Computed values

Q: What does rev-vdW-DF2 give for a free-standing 2D crystal of SnGePCl (ε<sub>biax</sub> = +0.75% in plane) (remark: doubtful)?
A: The hole mass (harmonic mean over directions) is 0.604 m_e.

Task: estimate the DFT (LDA) result for NaCl-type strontium telluride ((001)-plane biaxial strain: +1.6%).
Answer: hole mass (harmonic mean over directions) 0.317 m_e, energy relative to the unstrained cell 5.368 meV/atom and mean in-plane stress, positive in tension 1.508 GPa

Task: estimate the DFT (LDA) result for Ge<sub>2</sub>N<sub>2</sub>O (space group Cmc2<sub>1</sub>) ((100)-plane biaxial strain: -3.6%).
Answer: hole mass (harmonic mean over directions) 1.878 m_e

Q: What does optB88-vdW give for W<sub>4</sub>SeTe<sub>7</sub> (space group Pm) (remark: doubtful)?
A: The hole mass (harmonic mean over directions) is 0.579 m_e.

Q: What does DFT-PBEsol give for La2YAl3O9 (space group Cmmm) (+0.8% biaxial strain in the (001) plane)?
A: The hole mass (harmonic mean over directions) is 0.840 m_e, the energy relative to the unstrained cell is 1.532 meV/atom and the mean in-plane stress, positive in tension is 3.183 GPa.

Q: What does DFT-r2SCAN give for a free-standing 2D crystal of Zr<sub>2</sub>SSe<sub>3</sub>?
A: The hole mass (harmonic mean over directions) is 0.214 m_e.

Task: estimate the GFN1-xTB (tight binding) result for W2Mo2S3Se5 (space group P3m1) (-2% biaxial strain in the (0001) plane).
Answer: hole mass (harmonic mean over directions) 1.202 m_e, energy relative to the unstrained cell 9.031 meV/atom and mean in-plane stress, positive in tension -4.044 GPa

Q: What does DFT-PBE give for ZrGeO4 (space group Pmmm)?
A: The hole mass (harmonic mean over directions) is 2.131 m_e, the shear modulus (Hill average) is 93.18 GPa, the Young's modulus (Hill average) is 239.9 GPa, the Poisson's ratio (Hill average) is 0.287 and the longitudinal speed of sound in a polycrystal is 7.583 km/s.

Q: What does DFT-PBE give for h-boron nitride (+0.75% shear, axes [11-20] and [1-100]) (remark: doubtful)?
A: The hole mass (harmonic mean over directions) is 0.954 m_e.

Q: What does DFT-r2SCAN give for LaLuAl2O6 (space group R32) (remark: doubtful)?
A: The hole mass (harmonic mean over directions) is 0.975 m_e.

Task: estimate the DFT-PBEsol result for Cu2GaScSe4 (space group I-4) (remark: doubtful).
Answer: hole mass (harmonic mean over directions) 0.811 m_e

Q: What does rev-vdW-DF2 give for 2H-molybdenum ditelluride (under 0.5 GPa pressure)?
A: The hole mass (harmonic mean over directions) is 1.480 m_e.

Q: What does DFT-PBEsol give for Ga<sub>2</sub>PAs (space group P-4m2) ((100)-plane biaxial strain: -0.5%)?
A: The hole mass (harmonic mean over directions) is 0.149 m_e, the energy relative to the unstrained cell is 0.559 meV/atom and the mean in-plane stress, positive in tension is -0.850 GPa.

Q: What does DFT-PBE give for barium aluminum tantalate (space group P4/mmm) (+1.8% shear, axes [100] and [001]) (remark: doubtful)?
A: The hole mass (harmonic mean over directions) is 1.514 m_e.

Task: estimate the DFT-PBEsol result for potassium yttrium mercury chloride (KYHg<sub>2</sub>Cl<sub>8</sub>) (space group Cm).
Answer: hole mass (harmonic mean over directions) 5.629 m_e

Task: estimate the DFT-PBEsol result for hafnium zirconium tin oxide (Hf<sub>2</sub>ZrSnO<sub>8</sub>) (space group Pm) (remark: doubtful).
Answer: hole mass (harmonic mean over directions) 1.841 m_e